DFT results

Task: estimate the r2SCAN+rVV10 result for Ba3Te2O9 in P63/mmc.
Answer: maximum M_2 (longitudinal acoustic mode) 2.34 10⁻¹⁵ s³/kg, max. Brillouin FOM (n⁷p²/ρv) 89.5 10⁻⁹ m² s/kg, dn_avg/dP 5.45 10⁻³ per GPa and stress-optical constant C_max 3.70 per TPa

Task: estimate the DFT-r2SCAN result for wurtzite cadmium selenide in P63mc.
Answer: maximum M_2 (longitudinal acoustic mode) 12.60 10⁻¹⁵ s³/kg, max. Brillouin FOM (n⁷p²/ρv) 23.3 10⁻⁹ m² s/kg, dn_avg/dP -7.34 10⁻³ per GPa and stress-optical constant C_max 26 per TPa